When an ordered monolayer of the phosphonic acid C11H25O3P (R-PO(OH)2 → RPO3H* + ½ H2, R = undecyl) on adsorbate-free Cu(111) surface (Γ = 3.64 molecules nm⁻², 1/cell) is calculated with rev-vdW-DF2 (remark: this kind of calculation missed its lab check), the z_max(molecules) − z_max(uncoated surface), excluding H atoms is 11.8 Å.
When an ordered monolayer of the thiol C18H38S (R-SH → RS* + H*, R = octadecyl, H* on a surface anion) on bare rutile TiO2(110) (5.23 molecules per nm², 2 per cell) is calculated with rev-vdW-DF2 (remark: this kind of calculation missed its lab check; sensitive to the slab's thickness; not every molecule is bonded to the surface; protons moved, so the layer isn't quite the equation's product), the z_max(molecules) − z_max(uncoated surface), excluding H atoms is 22.6 Å.